First-principles data

We ran MACE-MPA-0 (machine-learned potential) on the (11$\bar{2}$0) surface plane of KLuO$_2$ in P6$_3$/mmc (8.4 Å film) and found that its surface energy γ is 1.02 J m⁻².
When the (001) surface plane of Co$_2$Cu$_2$Al in I4/mmm (7.1 Å film) is calculated with HSE06 hybrid DFT (remark: doubtful: it includes the strain energy of another functional's geometry), the surface energy γ is 1.59 J m⁻².
We ran r2SCAN+rVV10 on the (110) surface plane of CoNi$_2$Sn$_4$ in C2/m (3.8 Å film) (remark: doubtful: it includes the strain energy of another functional's geometry) and found that its surface energy γ is 1.23 J m⁻².
We ran r2SCAN meta-GGA on the (001) surface plane of PdIn in P2$_1$3 (10.4 Å film) and found that its surface energy γ is 0.96 J m⁻².
We ran DFT-LDA on the (101) surface plane of Zr$_2$TiO$_6$ in P4$_2$/mnm (8.5 Å film) (remark: doubtful: it includes the strain energy of another functional's geometry) and found that its surface energy γ is 1.25 J m⁻².
When the (100) surface plane of Pb$_2$SnSSe$_2$ in Imm2 (8.5 Å film) is calculated with r2SCAN meta-GGA, the surface energy γ is 0.23 J m⁻².
We ran r2SCAN meta-GGA on the (11$\bar{2}$0) surface plane of BaGa in P6$_3$/mmc (8.4 Å film) and found that its surface energy γ is 0.60 J m⁻².
We ran BLYP+D3 on the (11$\bar{2}$0) surface plane of RbTlS in P3m1 (4.3 Å film) (remark: doubtful: it includes the strain energy of another functional's geometry) and found that its surface energy γ is 0.38 J m⁻².
When the (110) surface plane of MgZn$_2$Te$_3$ in C222$_1$ (17.7 Å film) is calculated with SevenNet-0 (machine-learned potential), the surface energy γ is 0.34 J m⁻².
When the (010) surface plane of PtNi$_3$ in C2/m (3.9 Å film) is calculated with MEAM (force field), the surface energy γ is 1.86 J m⁻².
When the (110) surface plane of ordered LaIn$_{0.5}$Ga$_{0.5}$ in P4/mmm (5.4 Å film) is calculated with r2SCAN meta-GGA, the surface energy γ is 0.83 J m⁻².
We ran rev-vdW-DF2 on the (101) surface plane of SrCu$_4$Sn$_2$ in I4/mcm (8.4 Å film) (remark: doubtful: it includes the strain energy of another functional's geometry) and found that its surface energy γ is 0.93 J m⁻².
When the (001) surface of CoNiSi in Pnma (7.0 Å film) is calculated with DFT (PBEsol), the surface energy γ is 2.47 J m⁻².
When the (100) surface of LaNiSiN in P4/nmm (9.5 Å film) is calculated with r2SCAN meta-GGA, the surface energy γ is 1.62 J m⁻².
When the (110) surface of CsCl-type LaAg in Pm-3m (10.6 Å film) is calculated with MS0 (remark: doubtful: it includes the strain energy of another functional's geometry), the surface energy γ is 0.77 J m⁻².
When the (100) surface plane of orthorhombic ZnSnN$_2$ in Pna2$_1$ (8.8 Å film) is calculated with HSE12s (remark: doubtful: it includes the strain energy of another functional's geometry), the surface energy γ is 1.70 J m⁻².
When the (010) surface plane of Ga$_3$Al$_2$PAs$_4$ in Cm (4.0 Å film) is calculated with DFT (PBEsol), the surface energy γ is 0.64 J m⁻².
When the (11$\bar{2}$0) surface plane of FeCoPt in P$\bar{6}$m2 (8.2 Å film) is calculated with DFT (PBEsol), the surface energy γ is 2.22 J m⁻².
We ran DFT-LDA on the (11-20) surface of LaAgPb in P63mc (4.9 Å film) (remark: doubtful: it includes the strain energy of another functional's geometry) and found that its surface energy γ is 1.09 J m⁻².
We ran DFT (PBEsol) on the (110) surface plane of Ge$_3$C$_2$ in Imm2 (11.4 Å film) and found that its surface energy γ is 1.70 J m⁻².
We ran HISS on the (100) surface plane of Ag$_2$Ga$_2$SSe$_3$ in C2 (10.9 Å film) (remark: doubtful: it includes the strain energy of another functional's geometry) and found that its surface energy γ is 0.66 J m⁻².
When the (010) surface plane of VCr$_5$ in Cmmm (6.0 Å film) is calculated with r2SCAN+rVV10, the surface energy γ is 3.98 J m⁻².
We ran GAM on the (10$\bar{1}$0) surface plane of GaAl$_2$C in P6$_3$/mmc (7.9 Å film) (remark: doubtful: it includes the strain energy of another functional's geometry) and found that its surface energy γ is 1.73 J m⁻².
When the (010) surface plane of Sc$_3$Hf$_2$NbN$_6$ in C2/m (9.4 Å film) is calculated with HSE06 hybrid DFT (remark: doubtful: it includes the strain energy of another functional's geometry), the surface energy γ is 3.12 J m⁻².
We ran r2SCAN+SOC on the (110) surface plane of Ti$_4$Rh$_5$Al in P4/mmm (8.2 Å film) (remark: doubtful: it includes the strain energy of another functional's geometry) and found that its surface energy γ is 2.10 J m⁻².
When the (11$\bar{2}$0) surface plane of ordered YAs$_{0.5}$Sb$_{0.5}$ in P6$_3$/mmc (10.4 Å film) is calculated with PET-MAD-S 1.6 (machine-learned potential), the surface energy γ is 1.18 J m⁻².
When the (11$\bar{2}$0) surface plane of Mg$_2$InN in R$\bar{3}$m (6.4 Å film) is calculated with r2SCAN+D3(BJ)-ATM, the surface energy γ is 1.32 J m⁻².
When the (100) surface plane of SrZnOTe in Cmc2$_1$ (6.4 Å film) is calculated with r2SCAN meta-GGA, the surface energy γ is 0.47 J m⁻².
When the (0001) surface of Na2Li2PbSb2 in R-3m (8.4 Å film) is calculated with PET-MAD-S 1.6+D3(BJ) (machine-learned potential), the surface energy γ is 0.36 J m⁻².
We ran r2SCAN meta-GGA on the (100) surface of HfO2 in C2/m (5.2 Å film) and found that its surface energy γ is 1.19 J m⁻².
When the (010) surface plane of K$_2$PbSeTe in P2$_1$/m (9.0 Å film) is calculated with PET-MAD-S 1.6 (machine-learned potential), the surface energy γ is 0.18 J m⁻².
When the (100) surface plane of MgZn$_2$WN$_4$ in I$\bar{4}$2m (9.4 Å film) is calculated with DFT (PBEsol), the surface energy γ is 2.23 J m⁻².